Simulation summary

| Formula | Symmetry | System | Theory | Result | experimental value |
|---|---|---|---|---|---|
| tetragonal Nb<sub>4</sub>NiSi | #124 | - | r2SCAN | volumetric mass density 7.95 g cm⁻³; formation energy ΔE<sub>cp</sub> relative to the most competing phases 50 meV/atom; E<sub>coh</sub> 6.22 eV per atom; D(E<sub>F</sub>) 0.85 per eV per atom | - |
| monoclinic OsSbTe | #14 | - | r2SCAN+rVV10 | volumetric mass density 10.94 g cm⁻³; formation energy ΔE<sub>cp</sub> relative to the most competing phases -12 meV/atom; E<sub>coh</sub> 4.77 eV per atom | density 10.96 g/cm³ (arsenopyrite type, 298 K, X-ray density) |
| rhombohedral Cd<sub>3</sub>In<sub>2</sub>Se<sub>6</sub> | #146 | gap: own | MPB, on r2SCAN+rVV10 | shortest wavelength with anomalous dispersion in a waveguide 1334 nm | - |
| monoclinic Cu<sub>2</sub>Ga<sub>2</sub>Se<sub>3</sub>Te | #5 | - | HSE06 | magnetization M 0.00 μ_B/atom | - |
| monoclinic Cl<sub>6</sub>HfHg<sub>3</sub>Te<sub>2</sub> | #14 | - | r2SCAN+rVV10 | B<sub>0</sub> 22 GPa | - |
| orthorhombic AgPS | #62 | - | rev-vdW-DF2 | magnetization M 0.00 μ_B/atom | - |
| rhombohedral Ge<sub>2</sub>MgMnO<sub>6</sub> | #146 | - | r2SCAN+U | computed band gap 2.85 eV | - |
| tetragonal HfTe<sub>4</sub> | #124 | - | r2SCAN, Reuss's bound at 300 K | bulk modulus in the Reuss approximation at room temperature from the r2SCAN meta-GGA 28.6 GPa | - |